formula & symmetry & case & functional & remark & result & observed \\
\hline
CdHg$_6$Te$_7$ & Cm, No. 8 & - & MN15 & - & calculated maximum gap around the Fermi energy 0.949 eV; calculated highest occupied to lowest unoccupied eigenvalue gap 0.949 eV & - \\
Ge$_3$N$_4$O$_3$Y$_2$ & P$\bar{4}$2$_1$m, No. 113 & - & DFT-PBEsol & - & average electron effective mass 0.47 m₀ & - \\
BaMnPtO6 & P312 & neutral Ba vacancy, 54-atom cell, from the pure elements & DFT-HSE06 & doubtful: it includes the strain energy of another functional's geometry & E$_f$ 11.08 eV & - \\
AlIr$_2$TiY & I$\bar{4}$m2, No. 119 & - & optB86b-vdW & - & calculated bandgap energy 0.00 eV & - \\
Mg2C3 & Pnnm & (001) surface, 9.3 Å film & DFT-HSE06 & - & ionization potential (IP) 3.98 eV & - \\
trimolybdenum phosphide & I$\bar{4}$2m, No. 121 & - & DFT-r2SCAN & - & unit-cell edge length a 9.798 Å; unit cell dimension c 4.819 Å & a = 9.794, c = 4.827 Å (α-V3S type) \\
niobium gallium carbide MAX phase & P6$_3$/mmc, No. 194 & substitutional W impurity at the Nb site, sublattice concentration 1/16 & EV93 & - & near-Fermi-level density of states (DOS, window half-width ≈ 0.4 eV) 0.394 states/eV per atom & - \\
KTlCl2 & R3m & Eu substituting for K, 1 in 7 & DFT-r2SCAN & - & substitutional energy -0.57 eV & - \\
Ba$_2$GaPdRh & P4/nmm, No. 129 & neutral Pd-on-Ga antisite, simulation box of 30 atoms & HSEsol & - & near-Fermi-level density of states (DOS, window half-width ≈ 0.4 eV) 0.400 states/eV per atom & - \\
AgBr$_4$Cl$_2$CuRb$_2$ & I4/mmm, No. 139 & - & r²SCANh & - & calculated maximum gap around the Fermi energy 2.630 eV & - \\
Sc4RuIr3 & I4/mmm & - & DFT-HSE06 & - & near-Fermi-level density of states (DOS, window half-width ≈ 0.4 eV) 0.249 states/eV per atom & - \\
V4GeSiN2 & P-6m2 & Ga substituting for Ge, 1 in 4 & DFT (LDA) & - & near-Fermi-level density of states (DOS, window half-width ≈ 0.4 eV) 0.767 states/eV per atom & - \\
Hf$_3$N$_8$NbZr$_3$ & R$\bar{3}$m, No. 166 & neutral Hf self-interstitial, simulation box of 30 atoms & DFT-PBEsol & - & near-Fermi-level density of states (DOS, window half-width ≈ 0.4 eV) 0.290 states/eV per atom & - \\
monoclinic KZrSe2F & P21/m, monoclinic & - & DFT-HSE06 & - & average volume per atom 25.9 Å^3/atom & - \\
PdPtSe$_2$Te$_2$ & Pc, No. 7 & neutral Te-on-Se antisite (next to 1 Pd, 2 Pt and 1 Te), simulation box of 24 atoms & DFT-r2SCAN & - & calculated highest occupied to lowest unoccupied eigenvalue gap 0.000 eV & - \\
Al & I4/mmm & Be substituting for Al, 1 in 36 & DFT-r2SCAN & - & unit-cell edge length a 2.801 Å; unit cell dimension c 4.009 Å; avg. dopant–NN distance (12 neighbors) 2.765 Å; relative change in mean atomic volume -1.166 % & - \\
CTi$_2$V & P6$_3$/mmc, No. 194 & - & DFT (LDA) & doubtful: the cell's symmetry or starting geometry may have kept it from a lower structure & near-Fermi-level density of states (DOS, window half-width ≈ 0.4 eV) 1.052 states/eV per atom & - \\
CdO$_7$Zn$_6$ & C2, No. 5 & substitutional N impurity at the O site (site 1 of 4), 14.3% N doping & DFT-PBEsol & doubtful: the moment doesn't fit the electron count, so bands are partly filled on this k-mesh & cell spin magnetic moment 0.877 μ_B; maximum local spin moment 0.328 μ_B & - \\
Al$_3$Fe$_8$(10$\bar{1}$1) slab & R$\bar{3}$m, No. 166 & slab thickness = 10.3 Å & DFT-PBEsol & - & work function 4.17 eV & - \\
HfS$_3$SeSn & P$\bar{1}$, No. 2 & - & BEEF-vdW & - & calculated maximum gap around the Fermi energy 0.557 eV; calculated highest occupied to lowest unoccupied eigenvalue gap 0.557 eV & - \\
ordered MoS$_{1.25}$Te$_{0.75}$ & Pm, No. 6 & substitutional Bi impurity at the Te site (site 1 of 3), sublattice concentration 1/6 & BEEF-vdW & doubtful: the moment doesn't fit the electron count, so bands are partly filled on this k-mesh & calculated maximum gap around the Fermi energy 0.309 eV; calculated highest occupied to lowest unoccupied eigenvalue gap 0.000 eV & - \\
PtSe$_4$Te & C2/m, No. 12 & atomically thin sheet, 3-layer & EV93 & - & ionization potential (IP) 4.66 eV & - \\
SrO3 & Aea2 & (100) surface, 14.7 Å film & r²SCAN+D3(BJ) & - & ionization potential (IP) 4.31 eV & - \\
ordered InP$_{0.5}$As$_{0.5}$ & Pmn2$_1$, No. 31 & - & DFT-HSE06 & - & calculated maximum gap around the Fermi energy 0.729 eV; calculated highest occupied to lowest unoccupied eigenvalue gap 0.729 eV & - \\